With MACE-MPA-0 (machine-learned potential), we obtain for ordered Hf₀.₅Ti₀.₅NbO₄ (space group Cmm2) a volume of 12.1 Å³/atom.
With DFT (LDA), we obtain for TiNi₂Al (space group Fm-3m) a volume of 12.0 Å³/atom.
Calculations on Ba2TiRuO6 (space group Amm2) with SevenNet-0 (machine-learned potential) yield a volume of 13.4 Å³/atom.
Calculations on ordered SrHf₀.₅Zr₀.₅O₃ (space group P4/mmm) with DFT (r2SCAN) yield a volume of 14.1 Å³/atom.
Calculations on SrSc2ZrO6 (space group P4/mmm) with DFT (PBEsol) yield a volume of 12.5 Å³/atom.
Calculations on ordered Hf₀.₂Zr₀.₈O₂ (space group R-3m) (P = 9 GPa) with DFT (PBE) yield a volume of 10.7 Å³/atom.
Calculations on Mg5ZnO6 (space group Cmmm) with DFT (PBE) yield a volume of 9.7 Å³/atom.
With PET-OMAD-S (machine-learned potential), we obtain for TaP (space group I41md) (-2.4% uniaxial strain along [100]) a volume of 15.3 Å³/atom.